First-principles data

Compound	Symmetry	System	Method	Remark	Result
Ga4Au2YCa	Amm2	point defect Zr_Ca, site fraction 1/4	HSE06	-	ΔE_sub 0.6 eV
RbCs3Br4F4	Amm2	-	mBEEF	doubtful: it includes the strain energy of another functional's geometry	energy relative to the composition-weighted average of RbBrF and CsBrF in their I4/mmm forms 5.169 meV per atom
OsKRbO2F4	Cm	-	PBEsol	-	energy relative to the composition-weighted average of K2OsO2F4 and Rb2OsO2F4 in their C2/m forms 3.298 meV per atom
Y2SrS3	P-3m1	(11-20) slab, 5.9 Å thin film	HSE06	doubtful: it includes the strain energy of another functional's geometry	surface formation energy 1.0 J/m2
Ge3Si2C	P3m1	(11-20) slab, 5.5 Å thin film	PBEsol	-	average DOS within approximately ±0.2 eV of the Fermi level 0.224 states/eV per atom
GeS2	I-42d	point defect In_Ge, site fraction 1/16	PBEsol	-	ΔE_sub 0.9 eV
Cs2NaBiCl6	Fm-3m	O substituting for Cl, 1 in 18	r2SCAN	-	ΔE_sub 2.2 eV
Bi2CaO4	Fdd2	(110) slab, 8.2 Å thin film	BEEF-vdW	doubtful: it includes the strain energy of another functional's geometry	surface formation energy 0.2 J/m2